Calculated properties

crystal, space group, case, method, remark, result
NaGaO₂, Pna2₁, "F_O center, site 4a at 0.04 0.59 0.36, in the growth that favours it most", r2SCAN with HSE06 band edges, -, ΔE_f(q = +1) with the Fermi energy at the VBM -2.26 eV; ΔE_f(q = -1) with the Fermi energy at the VBM 6.37 eV
RhTe₆I₃, R3̄c, "O_I center, in equilibrium with the phases into which the crystal would decompose", r2SCAN+rVV10 with HSE06 band edges, further charges may be stable, ΔE_f(q = +1) with the Fermi energy at the VBM 1.98 eV; ΔE_f(q = 0) with the Fermi energy at the VBM 1.56 eV; ΔE_f(q = -1) with the Fermi energy at the VBM 1.95 eV
CdBe2Se3, Fdd2, "interstitial Be, in the growth that favours it most", r2SCAN with HSE06 band edges, -, ΔE_f(q = +2) with the Fermi energy at the VBM -0.61 eV; ΔE_f(q = +1) with the Fermi energy at the VBM 1.78 eV; ΔE_f(q = 0) with the Fermi energy at the VBM 4.24 eV; ΔE_f(q = -1) with the Fermi energy at the VBM 6.79 eV; ΔE_f(q = -2) with the Fermi energy at the VBM 9.50 eV; ΔE_f(q = -3) with the Fermi energy at the VBM 13.42 eV
Mg₂Ti₃O₈, P6₃mc, "V_O center, site 6c at 0.16 0.84 0.27, in the growth that favours it most", r2SCAN with HSE06 band edges, further charges may be stable, ΔE_f(q = +2) with the Fermi energy at the VBM -5.88 eV; ΔE_f(q = +1) with the Fermi energy at the VBM -2.50 eV
Cu₂CdGeTe₂Se₂, C2, "V_Cd center, in the growth that favours it most", r2SCAN+rVV10 with HSE06 band edges, -, ΔE_f(q = 0) with the Fermi energy at the VBM 1.38 eV; ΔE_f(q = -1) with the Fermi energy at the VBM 1.42 eV; ΔE_f(q = -2) with the Fermi energy at the VBM 1.57 eV
KNaNdTaO₅, P4/nmm, "V_K center, in the growth that favours it most", r2SCAN with HSE06 band edges, further charges may be stable, ΔE_f(q = 0) with the Fermi energy at the VBM 1.46 eV; ΔE_f(q = -1) with the Fermi energy at the VBM 2.60 eV
RbDyO₂, R3̄m, "V_O center, in the growth that favours it most", r2SCAN with HSE06 band edges, further charges may be stable, ΔE_f(q = +2) with the Fermi energy at the VBM -4.01 eV; ΔE_f(q = +1) with the Fermi energy at the VBM -1.34 eV; ΔE_f(q = 0) with the Fermi energy at the VBM 2.87 eV
B-Ta₂O₅, C2/c, "Alᵢ center, in the growth that favours it most", r2SCAN with HSE06 band edges, further charges may be stable, ΔE_f(q = +3) with the Fermi energy at the VBM -10.74 eV; ΔE_f(q = +2) with the Fermi energy at the VBM -6.75 eV
CaIn₂O₄, Fd3̄m, "Mg_In center, in the growth that favours it most", r2SCAN with HSE06 band edges, further charges may be stable, ΔE_f(q = +1) with the Fermi energy at the VBM 2.30 eV; ΔE_f(q = 0) with the Fermi energy at the VBM 1.91 eV; ΔE_f(q = -1) with the Fermi energy at the VBM 3.10 eV
Bi₆ZnO₇(PO₄)₂, C2, "Hᵢ center, in the growth that favours it most", r2SCAN with HSE06 band edges, -, ΔE_f(q = +1) with the Fermi energy at the VBM -1.98 eV; ΔE_f(q = -1) with the Fermi energy at the VBM 4.52 eV
Ba₂BiInSe₅, Cmc2₁, "V_In center, in the growth that favours it most", r2SCAN+rVV10 with HSE06 band edges, further charges may be stable, ΔE_f(q = +3) with the Fermi energy at the VBM 0.20 eV; ΔE_f(q = +2) with the Fermi energy at the VBM 0.49 eV; ΔE_f(q = +1) with the Fermi energy at the VBM 0.65 eV; ΔE_f(q = 0) with the Fermi energy at the VBM 2.02 eV; ΔE_f(q = -1) with the Fermi energy at the VBM 2.14 eV; ΔE_f(q = -2) with the Fermi energy at the VBM 3.39 eV
rutile SnO₂, -, "Ta_Sn center, in the growth that favours it most", r2SCAN with HSE06 band edges, further charges may be stable, ΔE_f(q = +1) with the Fermi energy at the VBM -2.73 eV; ΔE_f(q = 0) with the Fermi energy at the VBM 0.09 eV